We ran DFT-r2SCAN on the (001) surface plane of monoclinic PdTa18Ge11 in C2, #5 and found that its surface energy is 1.95 J/m2.
When monoclinic aluminum niobate is calculated with DD-RSH-CAM with spin-orbit coupling, the calculated band gap is 6.64 eV.
We ran DFT-r2SCAN on the (101) surface plane of tetragonal GaPtZr4 in P4/mcc, #124 and found that its surface energy is 1.80 J/m2.
When tetragonal Ni2TbGe2 in I4/mmm, #139 is calculated with DFT-r2SCAN, the density is 8.80 g/cm³, the energy above competing phases is -44 meV/atom and the states at Fermi level is 0.61 per eV per atom.